Within r2SCAN ΔSCF on r2SCAN+rVV10 geometries, a C atom (bonded to 2 H and C, and to 2 Co of the surface) of intact adsorbed AlEt3 on bare Co(0001) (coverage 1.19 per nm²) (remark: not checked against measurements; partly dissociated, with a bond stretched by over 18%; at best metastable, as a reacted form is lower) is found to have a core-level C 1s binding-energy shift (relative to C bonded to 2 H, C and Al in gaseous AlEt3, after adding the adsorbate-free surface's work function) of -0.24 eV, an initial-state part of the C 1s shift (relative to C bonded to 2 H, C and Al in gaseous AlEt3, after adding the adsorbate-free surface's work function) of 2.79 eV and a final-state (screening) part of the C 1s shift (relative to C bonded to 2 H, C and Al in gaseous AlEt3, after adding the adsorbate-free surface's work function) of -3.03 eV.

A C atom (in C2H6Ga; bonded to 3 H and Ga; one of 2 alike) of reacted GaMe3 (split into C2H6Ga (on O) and C2H6 (with CH3 from the slab, with no bond to the surface)) on α-cristobalite SiO2(101) slab carrying 4.9 OCH3 per nm² of surface (adsorbed at an areal density of 0.61/nm²) was studied in HSE06 ΔSCF on r2SCAN+rVV10 geometries (remark: not checked against measurements; other products may be lower), where its C 1s core-electron binding energy shift (ΔCEBE) from C attached to 3 H and one Ga in gaseous Me3Ga equals -1.32 eV.

A C atom (in C8H19N2OW; bonded to 3 H and C; one of 6 alike) of the adsorbed product of the step O-W(NtBu)2(NMe2)* + H2O → O-W(NtBu)2(OH)* + HNMe2 (earlier: W(NtBu)2(NMe2)2 binds at O-H and loses NMe2 as HNMe2) on (-111)-oriented monoclinic HfO2 after surface hydroxylation (2.3 × 10¹⁴ terminal and 2.3 × 10¹⁴ bridging OH groups/cm²) (adsorbed at an areal density of 0.76/nm²) was studied in PBEsol ΔSCF on r2SCAN+rVV10 geometries (remark: not checked against measurements; the product may have lower forms), where its core-level C 1s binding-energy shift (relative to C bonded to 3 H and C in gaseous W(NtBu)2(NMe2)2) equals -0.12 eV.

Within PBEsol ΔSCF on r2SCAN+rVV10 geometries, a C atom (bonded to H, 2 C and Hf, and to Mo of the surface) of intact adsorbed HfCp(NMe2)3 on uncovered (110) face of molybdenum (adsorbed at an areal density of 0.89/nm²) (remark: not checked against measurements; partly dissociated, with a bond stretched by over 18%) is found to have a core-level C 1s binding-energy shift (relative to C bonded to H, 2 C and Hf in gaseous HfCp(NMe2)3, after adding the adsorbate-free surface's work function) of -1.11 eV.

Within r2SCAN ΔSCF on r2SCAN+rVV10 geometries, a C atom (in C8H24N4Ta; bonded to 3 H and N; C-N 1.47 Å; one of 6 alike) of the adsorbed product of the step Ta(NMe2)5 → Ta(NMe2)4* + NMe2* on bare anatase TiO2(101) (coverage 0.86 per nm²) (remark: not checked against measurements; the product may have lower forms) is found to have a C 1s BE shift, ref. C bonded to 3 H and N in gaseous Ta(NMe2)5 of 0.08 eV, an initial-state part of the C 1s shift (relative to C bonded to 3 H and N in gaseous Ta(NMe2)5) of 1.32 eV and a final-state (screening) part of the C 1s shift (relative to C bonded to 3 H and N in gaseous Ta(NMe2)5) of -1.24 eV.

Within r2SCAN ΔSCF on HSE06 geometries, a C atom (bonded to 2 H at 1.09 Å and 2 Si at 1.94 to 1.96 Å; bonded to the added H; 1.3 Å into the amorphous SiO2 from the interface at the Si face (0001) of 4H-SiC) at interstitial H (charge +1; 1.5 Å into the amorphous SiO2 from the interface at the Si face (0001) of 4H-SiC) in a stack of 4H-SiC substrate with its polar faces covered by nitrided SiO2 (remark: atoms' shifts narrowly missed their lab check; one small model of the interface; includes a wider rearrangement of the stack; atoms move off their sites) is found to have a C 1s chemical shift relative to the same atom in the absence of the defect of 0.54 eV.

A C atom (bonded to O, and to Si of the surface) of intact adsorbed CO on p(2×2) asymmetric-dimer phase of clean Si0.5Ge0.5(100) (adsorbed at an areal density of 0.82/nm²) was studied in HSE06 ΔSCF on r2SCAN+rVV10 geometries (remark: not checked against measurements; one random arrangement of the alloy; less sure, as electrons probably drifted into a level that the hole pulls down), where its C 1s BE shift (reference: C attached to O in CO vapor) equals -4.46 eV.

A C atom (in C2F3O2; bonded to 3 F and C) of reacted CF3COOH (split into C2F3O2 (on Zr) and H (on O)) on bare monoclinic ZrO2(-111) (coverage 0.75 per nm²) was studied in r2SCAN ΔSCF on r2SCAN+rVV10 geometries (remark: not checked against measurements; other products may be lower), where its C 1s core-level shift with respect to C bound to 3 F and another C in gaseous CF3COOH equals -1.79 eV, its ΔBE_initial-state(C 1s) vs. C bonded to 3 F and C in CF3COOH(g) equals -0.55 eV and its core-hole screening contribution to the C 1s binding energy shift with respect to C bound to 3 F and another C in gaseous CF3COOH equals -1.24 eV.